Simulation summary

the study of adsorption in HSE06 (starting from r²SCAN's structures) gives the (100) surface of CdZn4Se4S [Imm2] a ΔE_ads(CO) at the HSE06 level of -0.21 eV. the study of adsorption in HSE06 (starting from r²SCAN+rVV10's structures) predicts that a (001)-oriented CuC2H4SI surface [P4/n] has a ΔE_ads(CO) at the HSE06 level of -0.03 eV.